[r2SCAN+rVV10] Ba2Ca3Sb3 (space group #193): calculated energy gap = 0.41 eV
[a learned potential, on a structure that the potential relaxed and DFT didn't] CaZr16C8Te7 (space group #187): volume after relaxation with a machine-learning interatomic potential instead of DFT = 18.00 Å3/atom, energy of formation ΔE_f from a machine-learned interatomic potential at the geometry optimized with that potential rather than DFT = -0.963 eV per atom, MLIP energy above competing phases (MLIP-relaxed structure, no DFT relaxation) = 122 meV/atom
[r²SCAN] LiSbO3 (space group R-3): enthalpy of formation = -1.82 eV per atom
[r²SCAN] Ru3Rh (space group C2/m): atomic volume = 13.5 Å3/atom
[r²SCAN] tantalum monoxide (space group #221), (310) surface: work function Φ = 3.54 eV
[r²SCAN] Ni45IrTe32 (space group Pm) (remark: the magnetic order is undecided): net spin moment = 0.09 μB per atom
[HSE] Ca3P2 (space group R-3c): calculated energy gap = 2.19 eV
[r²SCAN] La8PdTa6MoO32 (space group #1), (1-10) surface (remark: may be polar): surface energy = 1.19 J/m²
[r2SCAN+U] MgW4O12 (space group #1): enthalpy of formation = -2.24 eV per atom
[vdW-DF-cx] CsNdMgTe3 (space group Cmcm): atomic volume = 37.9 Å3/atom
[r²SCAN] SnGe2 (space group I41/amd): volumetric mass density = 5.45 g cm⁻³, signed distance to the hull of all other phases (positive above) = 54 meV/atom, crystal binding energy relative to isolated atoms = 3.62 eV per atom, DOS at the Fermi level = 0.03 per eV per atom
[r²SCAN] La8Cr3TiRu4O24 (space group #2): enthalpy of formation = -2.84 eV per atom
[r²SCAN] Ca2Pd9Hg (space group #123), (001) surface: surface energy = 1.26 J/m²
[HSE] Ca8Ga12O25(O2) (space group R3m): atomic volume = 15.7 Å3/atom
[r²SCAN] ZnTaSi2N4 (space group #187): enthalpy of formation = -0.99 eV per atom
[r2SCAN+rVV10] HgZn3Si12P3 (space group P-31m): atomic volume = 21.6 Å3/atom
[r2SCAN+rVV10] LiGdHg7Zn7Se8S8 (space group Cm): shear elastic modulus = 16 GPa, Young's modulus = 45 GPa
[GGA-PBEsol] HfNi2Cu4Ga6 (space group Immm): volumetric mass density = 9.24 g cm⁻³, DOS at the Fermi level = 0.41 per eV per atom
[r²SCAN] cobalt digermanide (space group #64), H_i center: binding energy of an extra hydrogen atom to the host lattice = -0.74 eV, effective volume of one added hydrogen atom = 5.6 Å^3, change in total magnetization of the cell upon insertion of one H atom = 0.00 μB
[r2SCAN+rVV10] KTaW5S12 (space group #6): bulk modulus K = 39 GPa
[r²SCAN] LaMg8 (space group I4/mmm), (211) surface: surface energy = 0.82 J/m²
[r²SCAN] Zr2MoBCN (space group #63): volumetric mass density = 7.39 g cm⁻³, signed distance to the hull of all other phases (positive above) = -3 meV/atom, crystal binding energy relative to isolated atoms = 7.13 eV per atom, DOS at the Fermi level = 0.19 per eV per atom
[r2SCAN+rVV10] ordered Mg0.5Zn0.5Se (space group #31): volumetric mass density = 4.25 g cm⁻³, signed distance to the hull of all other phases (positive above) = 25 meV/atom, crystal binding energy relative to isolated atoms = 3.35 eV per atom
[r²SCAN] ordered MnCoGe0.5Si0.5 (space group #1): volumetric mass density = 7.33 g cm⁻³, signed distance to the hull of all other phases (positive above) = 13 meV/atom, crystal binding energy relative to isolated atoms = 4.44 eV per atom, DOS at the Fermi level = 0.30 per eV per atom
[r²SCAN] La12IrIn4 (space group #229), (110) surface: surface energy = 0.82 J/m²
[r2SCAN+rVV10] Ta3Ir4Al2Sb3 (space group #123): calculated energy gap = 0.00 eV
[r²SCAN] Hf2Sn (space group #62), (013) surface: work function Φ = 4.10 eV
[r²SCAN] Re4C2N (space group P63/mmc): enthalpy of formation = 0.17 eV per atom
[r²SCAN] Pd5Pb3 (space group P2/c), neutral Pd vacancy, Pd-rich: energy of formation = 0.29 eV
[r²SCAN] InHf2GeTe2 (space group #194): volumetric mass density = 8.56 g cm⁻³, signed distance to the hull of all other phases (positive above) = 47 meV/atom, crystal binding energy relative to isolated atoms = 4.62 eV per atom, DOS at the Fermi level = 0.29 per eV per atom
[HSE] Ca3SnO (space group P63/mmc): calculated energy gap = 1.04 eV
[r²SCAN] Ta3Ir12Ge2 (space group C222): volumetric mass density = 19.30 g cm⁻³, signed distance to the hull of all other phases (positive above) = 62 meV/atom, crystal binding energy relative to isolated atoms = 7.44 eV per atom, DOS at the Fermi level = 0.42 per eV per atom